Computed values

Crystal, System, Functional, Remark, "O-vacancy filling reaction energy vs. ½F2 (q_empty = 0, q_filled = +1, EF at CBM, favorable below zero) [eV]", "O-vacancy filling reaction energy vs. ½F2 (q_empty = +2, q_filled = +1, EF at CBM, favorable below zero) [eV]"
F on O's site in amorphous InGaZnO4 of low density (4.75 g/cm³), "at an O site originally bonded to Ga at 1.82 Å, In at 2.07 Å, In at 2.17 Å", HSE06, a learned potential made the glass; not checked against measurements; one site in one model, -3.81, -5.78